DFT results

zinc aluminum telluride (I-42m) | DFT-r2SCAN | magnetization M: 0.0 μB/atom